{"compound": "InAl3As3Sb", "space_group": "Amm2", "method": "HISS+SOC", "calculated width of the largest electronic gap close to E_F [eV]": 1.472, "calculated highest occupied to lowest unoccupied eigenvalue gap [eV]": 1.472}
{"compound": "PtPdZn4", "space_group": "C2/m", "method": "PET-MAD-S 1.6 (machine-learned potential)", "shear modulus (VRH average) [GPa]": 31.06, "VRH-averaged elastic modulus E [GPa]": 85.94, "ν_VRH": 0.383, "longitudinal wave speed c_L in a polycrystal [km s⁻¹]": 3.855, "polycrystalline transverse sound velocity [km s⁻¹]": 1.676, "θ_D from the mean sound velocity [K]": 233.3}